Computed values

Task: estimate the r2SCAN meta-GGA result for Ti2CrO6 [I4_1/amd, No. 141].
Answer: E_f -2.89 eV atom⁻¹